Q: What does r2SCAN molecular dynamics give for the recoil ejection of AlF(OH) from the surface of non-crystalline Al₂O₃ with OH, rearranged, then with added HF at an areal density of 0.9 nm⁻² (AlF(OH) launched as a whole with 16.22 eV along the outward normal, its Al having 2 bonds to surface O and lying 2.05 Å below the outermost atom, 1.11 nm² surface cell, T = 0 K, single trajectory) (remark: a learned potential made the glass)?
A: The F_restoring on AlF(OH) at t = 7.7 fs is 4.11 eV/Å, the F_restoring on AlF(OH) at t = 15.67 fs is 4.62 eV/Å, the F_restoring on AlF(OH) at t = 24.06 fs is 4.13 eV/Å, the F_restoring on AlF(OH) at t = 32.89 fs is 3.63 eV/Å, the F_restoring on AlF(OH) at t = 43.39 fs is 3.37 eV/Å and the F_restoring on AlF(OH) at t = 55.39 fs is 3.23 eV/Å.